Computed values

[PBEsol] tetragonal HfZrO4 in I41md, tetragonal, substitutional Ti on the Hf site (Ti_Hf), 1 in 4: substitutional energy = 1.4 eV
[optB88-vdW] triclinic AuPSe4 in P-1, triclinic, substitutional As on the P site (As_P), 1 in 6 (remark: doubtful: it includes the strain energy of another functional's geometry): substitutional energy = 0.5 eV
[BEEF-vdW] hexagonal SrAu3Ag2 in P6/mmm, hexagonal, substitutional Li on the Au site (Li_Au), 1 in 18: substitutional energy = -0.5 eV
[HSE06] trigonal LuAgTe2 in P-3m1, trigonal, substitutional As on the Te site (As_Te), 1 in 18: substitutional energy = 1.4 eV
[optB88-vdW] rhombohedral Pd2Te3 in R-3c, rhombohedral, substitutional S on the Te site (S_Te), 1 in 18 (remark: doubtful: it includes the strain energy of another functional's geometry): substitutional energy = 0.0 eV
[HSE06] trigonal Mg2B in P-3m1, trigonal, substitutional Al on the B site (Al_B), 1 in 18: substitutional energy = 2.6 eV
[r²SCAN] tetragonal Zr2CrZn in P4/mmm, tetragonal, substitutional Ni on the Cr site (Ni_Cr), 1 in 8: substitutional energy = -3.2 eV
[MACE-MPA-0+D3(BJ) (machine-learned potential)] 2H-MoSe2 in P63/mmc, hexagonal, substitutional Hf on the Mo site (Hf_Mo), 1 in 8: substitutional energy = -0.9 eV
[r²SCAN] cubic TaIrCu4 in F-43m, cubic, substitutional Ag on the Cu site (Ag_Cu), 1 in 16: substitutional energy = 1.4 eV
[r²SCAN] orthorhombic AgPS in Pnma, orthorhombic, substitutional Bi on the S site (Bi_S), 1 in 8: substitutional energy = 1.8 eV
[r²SCAN] tetragonal TiRhCo2 in P4/mmm, tetragonal, substitutional Fe on the Rh site (Fe_Rh), 1 in 8 (remark: doubtful: the cells may be in different spin or electronic states, so their differences needn't come from the stated change): substitutional energy = -2.7 eV
[HSE06] hexagonal HfPtAl in P-62c, hexagonal, substitutional Pd on the Pt site (Pd_Pt) (9-fold site), 1 in 12: substitutional energy = 0.9 eV
[PET-OMat-S (machine-learned potential)] monoclinic SnGe11 in Cm, monoclinic, substitutional In on the Sn site (In_Sn), 1 in 4: substitutional energy = 0.4 eV
[PBEsol] Sr2ZnTe2F2 in P-4m2, In substituting for Zn, 1 in 4: substitutional energy = 1.1 eV
[PBEsol] monoclinic AgGaSTe in Cc, monoclinic, substitutional In on the Ga site (In_Ga), 1 in 8: substitutional energy = 0.2 eV
[PET-OMAD-S (machine-learned potential)] L21 TiCu2Al, substitutional Si on the Al site (Si_Al), 1 in 8: substitutional energy = 0.4 eV